crystal	space group	functional	result	experiment
SnIrCa	Pnma, orthorhombic	r2SCAN+rVV10	ρ 9.05 g/cc; ΔE vs. competing phases -3 meV per atom; cohesive energy (E_coh) 5.06 eV per atom; total density of states (TDOS) at EF 0.51 per eV per atom	-
Tl2Li2GeTe4	C222, orthorhombic	r2SCAN+rVV10	ρ 5.85 g/cc; ΔE vs. competing phases 64 meV per atom; cohesive energy (E_coh) 2.94 eV per atom	-
VCr2Te4	C2/m, monoclinic	r²SCAN	ρ 6.30 g/cc; ΔE vs. competing phases 2 meV per atom; cohesive energy (E_coh) 3.47 eV per atom; total density of states (TDOS) at EF 0.33 per eV per atom	-
TbS2H	P21/m, monoclinic	r²SCAN	ρ 4.82 g/cc; ΔE vs. competing phases 0 meV per atom	-
Sc3YS6	R-3, rhombohedral	r2SCAN+rVV10	ρ 3.07 g/cc; ΔE vs. competing phases 121 meV per atom; cohesive energy (E_coh) 5.70 eV per atom	-
GaAl4Sb5	I-4	r²SCAN	ρ 4.45 g/cc; ΔE vs. competing phases 2 meV per atom; cohesive energy (E_coh) 3.25 eV per atom	-
Pr2Ni3Ge5	Ibam	r²SCAN	ρ 7.89 g/cc; ΔE vs. competing phases 12 meV per atom; total density of states (TDOS) at EF 0.30 per eV per atom	-
SnNi2Sc6	Immm, orthorhombic	r²SCAN	ρ 4.55 g/cc; ΔE vs. competing phases 13 meV per atom; cohesive energy (E_coh) 4.53 eV per atom; total density of states (TDOS) at EF 0.52 per eV per atom	-
Ba2P7Br	P21/m, monoclinic	r2SCAN+rVV10	ρ 3.70 g/cc; ΔE vs. competing phases -28 meV per atom; cohesive energy (E_coh) 4.02 eV per atom	-
half-Heusler RhScTe	-	r²SCAN	ρ 7.40 g/cc; ΔE vs. competing phases -83 meV per atom; cohesive energy (E_coh) 5.11 eV per atom	-
IrMnCl6	C2, monoclinic	r²SCAN	ρ 3.99 g/cc; ΔE vs. competing phases 4 meV per atom; cohesive energy (E_coh) 3.30 eV per atom	-
ordered inverse spinel SnZn2O4	P4122, tetragonal	r²SCAN	ρ 6.42 g/cc; ΔE vs. competing phases 8 meV per atom; cohesive energy (E_coh) 4.24 eV per atom	SnZn2O4 (spinel, Fd-3m): density = 6.393 g/cm³ (X-ray density)
Zn2SrN2	P-3m1, trigonal	r²SCAN	ρ 6.10 g/cc; ΔE vs. competing phases -5 meV per atom; cohesive energy (E_coh) 3.29 eV per atom	-
BaBiSb	P21/m	r²SCAN	ρ 6.95 g/cc; ΔE vs. competing phases -1 meV per atom; cohesive energy (E_coh) 3.14 eV per atom; total density of states (TDOS) at EF 0.13 per eV per atom	-
Pd5La	P6/mmm, hexagonal	r²SCAN	ρ 10.08 g/cc; ΔE vs. competing phases -36 meV per atom; cohesive energy (E_coh) 4.67 eV per atom; total density of states (TDOS) at EF 0.99 per eV per atom	-
Mo2MgO5	Cmcm, orthorhombic	r2SCAN+U	ρ 4.89 g/cc; ΔE vs. competing phases 95 meV per atom	-
Fe5Ir7	Cmmm	r²SCAN	ρ 16.79 g/cc; ΔE vs. competing phases 111 meV per atom; cohesive energy (E_coh) 6.14 eV per atom; total density of states (TDOS) at EF 0.71 per eV per atom	-
TaNiO4	P2/c, monoclinic	r²SCAN	ρ 8.17 g/cc; ΔE vs. competing phases 65 meV per atom; cohesive energy (E_coh) 6.18 eV per atom	-
Fe2Be3B	R-3m	r²SCAN	ρ 5.12 g/cc; ΔE vs. competing phases 13 meV per atom; cohesive energy (E_coh) 4.72 eV per atom; total density of states (TDOS) at EF 0.27 per eV per atom	-
ZnHgSeS	R3m, rhombohedral	r2SCAN+rVV10	ρ 6.55 g/cc; ΔE vs. competing phases 84 meV per atom; cohesive energy (E_coh) 2.58 eV per atom	-
Al2TeSe2	Cc, monoclinic	rev-vdW-DF2	ρ 4.17 g/cc; ΔE vs. competing phases 40 meV per atom	-
Nb2TiZnO8	C2/c, monoclinic	r²SCAN	ρ 5.35 g/cc; cohesive energy (E_coh) 6.29 eV per atom	-
Ga2Pd5Ge	Pbam, orthorhombic	r²SCAN	ρ 10.42 g/cc; ΔE vs. competing phases 44 meV per atom; cohesive energy (E_coh) 4.31 eV per atom; total density of states (TDOS) at EF 0.38 per eV per atom	-
β-Sn	I41/amd, tetragonal	r2SCAN+rVV10	ρ 7.27 g/cc; cohesive energy (E_coh) 3.39 eV per atom; total density of states (TDOS) at EF 0.429 per eV per atom	density = 7.31 g/cm³ (white, tetragonal, 298 K), cohesive energy = 303 kJ/mol (atomisation enthalpy)
NbFe3Ni12	P4/mmm	r²SCAN	ρ 8.97 g/cc; ΔE vs. competing phases 23 meV per atom; cohesive energy (E_coh) 4.91 eV per atom; total density of states (TDOS) at EF 0.56 per eV per atom	-
SnFeAg2S4	I-42m, tetragonal	r²SCAN	ρ 4.71 g/cc; ΔE vs. competing phases 26 meV per atom; cohesive energy (E_coh) 3.57 eV per atom	density = 4.77 g/cm³ (hocartite, tetragonal)
CdNdCsTe3	Cmcm, orthorhombic	r²SCAN	ρ 5.35 g/cc	density = 5.596 g/cm³ (orthorhombic, calculated from X-ray cell)
YSGG (Ga3Sc2Y3O12)	-	r²SCAN	ρ 5.18 g/cc; ΔE vs. competing phases -23 meV per atom; cohesive energy (E_coh) 6.41 eV per atom	density = 5.2 g/cm³ (garnet)
InLuO3	Ibca, orthorhombic	r²SCAN	ρ 8.28 g/cc; ΔE vs. competing phases 29 meV per atom; cohesive energy (E_coh) 5.88 eV per atom	InLuO3 (P63cm): density = 8.3 g/cm³
Au3Ag2Mg	Cmmm, orthorhombic	r²SCAN	ρ 13.27 g/cc; ΔE vs. competing phases 14 meV per atom; cohesive energy (E_coh) 3.22 eV per atom; total density of states (TDOS) at EF 0.28 per eV per atom	-
Heusler SnMnRh2	Fm-3m, cubic	r²SCAN	ρ 10.31 g/cc; cohesive energy (E_coh) 4.94 eV per atom; total density of states (TDOS) at EF 0.29 per eV per atom	-
cubic perovskite MoBaO3	-	r²SCAN	ρ 7.01 g/cc; ΔE vs. competing phases -24 meV per atom; cohesive energy (E_coh) 5.88 eV per atom; total density of states (TDOS) at EF 0.31 per eV per atom	density = 7.079 g/cm³ (perovskite type, X-ray cell volume)